crystal & case & theory & remark & log10 of the rate constant of crossing the barrier in s⁻¹ (from the adsorbed state, 300 °C) & log10 of the rate constant of crossing the barrier in s⁻¹ (from the adsorbed state, 400 °C) \\
\hline
α-cristobalite SiO$_{2}$(101) surface with 4.9 single silanol groups/nm² & reaction O-Zr(C5H5)(OH)2* + H2O → O-Zr(OH)3* + CpH (co-reactant's ligand exchange; following O-H* + ZrCp(NMe2)3 → O-Zr(C5H5)(NMe2)2* + HNMe2 and then O-Zr(C5H5)(NMe2)2* + H2O → O-Zr(C5H5)(NMe2)(OH)* + HNMe2 and then O-Zr(C5H5)(NMe2)(OH)* + H2O → O-Zr(C5H5)(OH)2* + HNMe2; the grafted Zr is bonded to one O of the surface), 1.63 nm² cell & transition-state theory on HSE06-D3(BJ)//r2SCAN+rVV10 & r2SCAN+rVV10 missed its lab check on barriers; a higher saddle may lie on the way; a lower path may exist & 3.9 & 5.3 \\